Simulation summary

compound & system & functional & remark & result \\
\hline
beta-gallia & vacancy–S complex (V$_{Ga}$–S$_{O}$), CN(Ga site) = 4 O at 1.84 Å on average, CN(O site) = 3 Ga at 1.87 Å on average, total moment 0 μ_B in the +3 charge state and 1 μ_B in the +2 charge state & r2SCAN & it has rearranged away from the named sites; the same atoms are lower as another defect; one charge is never the lowest (negative U) & mass-weighted displacement ΔQ between the charge states (+3/+2) 6.13 amu^½ Å; largest displacement of an atom between the charge states (+3/+2) 0.64 Å \\
SiO$_2$ on strained Si$_{0.5}$Ge$_{0.5}$(001), lattice-matched in-plane to Si & Si dangling bond (backed by two Si and one Ge, a centre of the Pb family) near the interface, 0.9 Å into the Si0.5Ge0.5 from interface 1, total charge 0, reaction: Si-H + H′2 → Si-H′ + HH′ & r2SCAN & one path at one site in one model; the products have a lower arrangement; the same calculation in HSE06 missed its lab check & energy of the final state relative to the neutral passivated site alone and H2 in the gas 0.16 eV \\
rearranged amorphous Si$_3$N$_4$ with NH$_2$ and NH groups & one impact of a neutral 50 eV Ar atom, 75° off-normal incidence, trajectory 0.93 Å from H 0.8 Å beneath the top and 1.55 Å from N 1.4 Å beneath the top, 0 K substrate, depths referenced to the uppermost host atom, positive downward, negative above it & r2SCAN molecular dynamics & one trajectory, not a mean; a learned potential made the glass & gain in potential energy (at 0.8 fs) -0.05 eV; gain in potential energy (at 5 fs) -0.01 eV; gain in potential energy (at 9.2 fs) 0.38 eV; gain in potential energy (at 13.4 fs) 2.22 eV; gain in potential energy (at 17.8 fs) 5.06 eV; gain in potential energy (at 18.6 fs) 5.48 eV \\
Ru(0001), with a quarter layer of O in hcp hollows (2×2) & band of the symmetric N-C stretch of CH3 bonded to N (one mode per cell) at the reacting site after the step SiMe3(NMe2) → SiMe3* + NMe2*, 1.0 nm² cell & PBEsol & such values missed their lab check in r2SCAN+rVV10; the product may have lower forms & harmonic wavenumber 916 cm-1 \\
H-terminated Ge(100)-(2×1) (one H per dimer atom) & Ti atom (in C6H18N3Ti; bonded to 3 N, and to Ge of the surface) of the adsorbed product of the step Ge-H* + Ti(NMe2)4 → Ge-Ti(NMe2)3* + HNMe2, adsorption density 0.78 nm⁻² & r2SCAN ΔSCF on r2SCAN+rVV10 geometries & not checked against measurements; the product may have lower forms; less sure, as electrons probably drifted into a level that the hole pulls down; less sure for a transition metal in a compound & core-level Ti 2p3/2 binding-energy shift (relative to Ti bonded to 4 N in gaseous Ti(NMe2)4) -0.41 eV; final-state (screening) part of the Ti 2p3/2 shift (relative to Ti bonded to 4 N in gaseous Ti(NMe2)4) -1.64 eV \\
Sb_4/m-HfO$_2$(-111) with 2.3 terminal OH/nm² and 2.3 bridging OH/nm² & most stable cluster geometry obtained, surface reaction not included & r2SCAN+rVV10 & this method missed its lab check & binding energy per atom against isolated adatoms (positive if bound) 1.58 eV; energy to detach one atom as an isolated adatom 2.42 eV; binding energy per atom against free atoms (positive if bound) 2.47 eV; energy to split into adsorbed clusters of 2 and 2 atoms 1.95 eV \\
zincblende gallium(III) arsenide & Fe interstitial defect, global-minimum configuration found for each charge state & DD-r2SCAN & - & relaxation volume (charge +2, Fermi level at the valence band top) 16.2 Å³; relaxation volume (charge +2, Fermi level at the conduction band bottom) 52.6 Å³; slope of the formation energy with tensile biaxial strain in the (001) plane (charge +2, Fermi level at the valence band top) -87 meV/%; slope of the formation energy with tensile strain under uniaxial stress along [110] (charge +2, Fermi level at the valence band top, minimum over orientations) -46 meV/%; slope of the formation energy with tensile strain under uniaxial stress along [110] (charge +2, Fermi level at the valence band top, maximum over orientations) -39 meV/% \\
tetragonal (P42/nmc) HfO2 with Ba on 6.25% of the cation sites and compensating vacancies on 3.12% of the O sites & clamped to the polar phase's (111) plane at 0% biaxial strain, in its own lowest orientation, one quasi-random Hf30Ba2O62 cell & LDA & the same calculation in r2SCAN+rVV10 missed its lab check; the tetragonal cell is distorted, and is tetragonal only on average & energy relative to the polar Pca21 film -1.4 meV per formula unit \\
Si$_{0.5}$Ge$_{0.5}$(100)-(2×1) slab whose dimer atoms each carry one Cl & O atom (bonded to O, and to Si of the surface; O-O 1.51 Å, O-surface Si 1.66 Å) of intact adsorbed O2, adsorption density 0.82 nm⁻² & r2SCAN on r2SCAN+rVV10 geometries & one random arrangement of the alloy; at best metastable, as a reacted form is lower; a bond of the surface opens; less sure, as electrons probably drifted into a level that the hole pulls down & Bader charge of O (with the core hole, counting its charge) -0.59 e; adsorbate's gain of Bader electrons with the core hole (which overstates the charge transfer) 0.66 \\
fluorinated wurtzite ZnO(10-10) with 11.9 F per nm² & Cl atom (bonded to 2 Zn of the surface) of reacted HCl (split into Cl (on Zn) and H (on O)), adsorption density 0.75 nm⁻² & PBEsol ΔSCF on r2SCAN+rVV10 geometries & its lab check passed, but had no case like this; the surface is metastable, as it has a lower form; other products may be lower & core-level Cl 2p3/2 binding energy (from the vacuum level of the adsorbate-free surface, calibrated to one measured line) 205.64 eV \\
bare C54-phase TiSi$_2$(001) & surface Ti atom (bonded to 8 Si, and to N of the adsorbate; 0.1 Å above the adsorbate-free surface's top heavy atom) beside intact adsorbed MeNH2, adsorption density 0.64 nm⁻² & r2SCAN ΔSCF on r2SCAN+rVV10 geometries & its lab check passed, but had no case like this; the thin slab distorts; the surface is metastable, as it has a lower form & core-level Ti 2p3/2 binding-energy shift (relative to the substrate's own line) 0.67 eV; initial-state part of the Ti 2p3/2 shift (relative to the substrate's own line) 1.00 eV; final-state (screening) part of the Ti 2p3/2 shift (relative to the substrate's own line) -0.33 eV \\
aqueous Ga-N scission with H$_3$PO$_4$ as the etching species (Ga(OH)$_2$(H$_2$O)-NHGa(OH)$_2$(H$_2$O) cluster for GaN) & 3 added explicit waters, c(etchant) = 1 mol/L, via initial addition of the new group to the metal & PBE0-D3(BJ)/SMD//B3LYP-D4 & this method missed its lab check; includes the metal's uptake of water; the metal may hold too few waters; forms with a further bridge, which can be much lower, were left out & Gibbs energy of the product complex relative to the separated reactants (25 °C) -54.3 kJ/mol \\
a-In–Ga–Zn–O with cation ratio In:Ga:Zn = 1:3:6 & Zn atom (neighbours O at 1.95, 1.96 and 2.20 Å; H at 1.56 Å; nearest metal Zn at 2.73 Å; 1.56 Å from the defect) at an O vacancy holding one H (charge 0; as H on metal; the missing O was bonded to 1 Ga and 3 Zn; nearest metals Zn at 1.5 Å, Zn at 1.9 Å, Zn at 2.3 Å, Ga at 2.5 Å and In at 3.6 Å) & r2SCAN & a learned potential made the glass; it may ionize in a larger cell; this form is never the stable one in HSE06 & net s spin on the atom (in its PAW sphere) 0.016 electrons; net p spin on the atom (in its PAW sphere) 0.012 electrons; net d spin on the atom (in its PAW sphere) 0.002 electrons \\
In interstitial in a-La$_2$O$_3$ & ε$_F$ = E$_g$/2, referenced to the VBM & HSE06 on r2SCAN geometries & not checked against measurements; a learned potential made the glass; this method may prefer other sites & most stable charge state 1 e \\
the reaction NH3* → NH2* + H* on Rh(211) precovered with 5.6 Cl per nm² & 1.07 nm² cell & harmonic transition-state theory on optB88-vdW//rev-vdW-DF2 & the same calculation in rev-vdW-DF2 missed its lab check on clean surfaces' barriers; the barrier may be too high, as the path starts above the reactants' lowest state; the layer rearranges into a higher form than its reference, and a lower one may exist & log10 of the forward rate constant in s⁻¹ (200 °C) -3.6; log10 of the forward rate constant in s⁻¹ (300 °C) -0.7; log10 of the forward rate constant in s⁻¹ (400 °C) 1.3; log10 of the backward rate constant in s⁻¹ (300 °C, per site at unit coverages) 4.6 \\
CH3 adsorbed on Si-terminated tetragonal MoSi2(112) precovered with 6.5 CH3 per nm² & 1.24 nm² cell & optB88-vdW//rev-vdW-DF2 & the same calculation in rev-vdW-DF2 missed its lab check on clean surfaces; the surface itself rearranges; the layer rearranges into a higher form than its reference, and a lower one may exist; the layer has a lower arrangement that the search missed; may include a further rebuilding of the surface & adsorption energy (negative if bound) -1.46 eV; change in adsorption energy from the clean surface (positive if weaker) 1.36 eV \\